[r2SCAN] YRh₄O₈ [R-3m]: shortest Rh–O distance = 1.99 Å, shortest Y–O distance = 2.31 Å